Calculated properties

HSE06 run on 4H-SiC, Be dopant on a Si site neighboring a Be dopant on a Si site, 4H polytype, charge -1, spin 1/2, on the hexagonal site of Si and the hexagonal site of Si, about C1 symmetry, nucleus: Si with 4 C at 1.87 to 1.89 Å, 1.87 Å from the atom with the most spin finished: net spin on the atom (in its Voronoi cell) = 0.004 electrons, net s spin on the atom (in its PAW sphere) = -0.003 electrons, net p spin on the atom (in its PAW sphere) = -0.006 electrons, net d spin on the atom (in its PAW sphere) = 0.008 electrons
HSE06 run on diamond cubic Si, substitutional As dopant neighboring a substitutional S dopant, charge 0, spin 1/2, about Cs symmetry, nucleus: Si with 4 Si at 2.35 to 2.36 Å, 3.84 Å from the atom with the most spin, mean of 2 alike (remark: the cell is far too small for this state) finished: net spin on the atom (in its Voronoi cell) = 0.009 electrons, net s spin on the atom (in its PAW sphere) = 0.002 electrons, net p spin on the atom (in its PAW sphere) = 0.001 electrons